Simulation summary

- TaSi2 (P3112), Ti substituting for Si, 1 in 18: HSE06 density of states within about 0.4 eV of the Fermi level 0.256 states/eV per atom
- YNi3Zn2 (Cmmm), La dopant on an Y site (La_{Y}), 1 out of 6: PBEsol density of states within about 0.4 eV of the Fermi level 0.614 states/eV per atom
- ordered Nb3In0.25Al0.75 (Pmmm), neutral vacant Al site (Va_{Al}) (site 2 of 2), 32 atoms per supercell: PBEsol density of states within about 0.4 eV of the Fermi level 1.240 states/eV per atom
- HfRh4Zn2Al (P4/mmm), Pt dopant on a Rh site (Pt_{Rh}), 1 out of 16: r²SCAN+SOC density of states within about 0.4 eV of the Fermi level 0.203 states/eV per atom
- Mg3Y3Pt2Al (P31m), neutral vacant Pt site (Va_{Pt}), 54 atoms per supercell: rSCAN density of states within about 0.4 eV of the Fermi level 0.664 states/eV per atom
- NiB (Cmcm), S dopant on a B site (S_{B}), 1 out of 12: LDA density of states within about 0.4 eV of the Fermi level 0.414 states/eV per atom
- Co2Ga3Sn (Fmm2): AM05 density of states within about 0.4 eV of the Fermi level 0.632 states/eV per atom
- Zr2CoNiSb2 (I-42d): PBEsol density of states within about 0.4 eV of the Fermi level 0.474 states/eV per atom
- Zn (R-3m), substitutional Cd atom (Cd_{Zn}) (site 1 of 2), 3.7% Cd substitution: HISS (remark: doubtful: the result may owe much to the strain of another method's geometry) density of states within about 0.4 eV of the Fermi level 0.171 states/eV per atom
- V3Al (Pm-3n): HISS density of states within about 0.4 eV of the Fermi level 1.063 states/eV per atom
- LaNiGe (P63/mmc), neutral vacant Ni site (Va_{Ni}), 24 atoms per supercell: r2SCAN density of states within about 0.4 eV of the Fermi level 0.847 states/eV per atom
- Rh2ZnGe (Fm-3m), neutral vacant Ge site (Va_{Ge}), 32 atoms per supercell: PBEsol density of states within about 0.4 eV of the Fermi level 0.263 states/eV per atom
- CsCl-type TiRu, Y dopant on a Ti site (Y_{Ti}), 1 out of 16: r2SCAN density of states within about 0.4 eV of the Fermi level 0.254 states/eV per atom
- LaYAuZn (F-43m), neutral Au on the Zn site (Au_{Zn}), 32 atoms per supercell: optPBE-vdW density of states within about 0.4 eV of the Fermi level 0.926 states/eV per atom
- La6Bi2AsTe3 (P-1), neutral La vacancy (next to 1 As, 2 Bi and 3 Te), 36-atom cell: SG4 density of states within about 0.4 eV of the Fermi level 0.408 states/eV per atom
- Mg4In4Sn (I4/mmm), neutral Sn interstitial, 27-atom cell: r²SCAN+rVV10 density of states within about 0.4 eV of the Fermi level 0.365 states/eV per atom
- Ti3RhPt2 (P4/mmm): BLYP density of states within about 0.4 eV of the Fermi level 1.106 states/eV per atom
- Ti4CuGaN2 (P-6m2): WC density of states within about 0.4 eV of the Fermi level 0.574 states/eV per atom
- TaCr3S8 (R-3m), neutral interstitial Cr (Cr_{i}), 24 atoms per supercell: BEEF-vdW density of states within about 0.4 eV of the Fermi level 0.353 states/eV per atom, spin polarisation near the Fermi level 73.53 %, net spin moment of the cell 19.83 μB, largest spin moment on one atom 2.917 μB
- Sr2NiCuP2 (P-6m2), neutral vacant P site (Va_{P}) (next to 3 Cu), 24 atoms per supercell: r²SCAN+SOC (remark: doubtful) density of states within about 0.4 eV of the Fermi level 0.365 states/eV per atom
- CaPt3B (P-6m2), neutral interstitial O (O_{i}), 30 atoms per supercell: HSE06 density of states within about 0.4 eV of the Fermi level 0.216 states/eV per atom
- ZrTi2Nb2N5 (I4mm), As dopant on a N site (As_{N}) (next to 5 Ti and 1 Zr), 1 out of 25: HSE06 density of states within about 0.4 eV of the Fermi level 0.233 states/eV per atom
- Mo3W5Cr (Imm2): HSE06 density of states within about 0.4 eV of the Fermi level 0.391 states/eV per atom, energy of mixing from Mo8Cr and W8Cr in the I4/mmm structure -8.758 meV/atom
- TaCo (P63/mmc), neutral Ta-on-Co antisite, 36-atom cell: r²SCAN+rVV10 density of states within about 0.4 eV of the Fermi level 1.019 states/eV per atom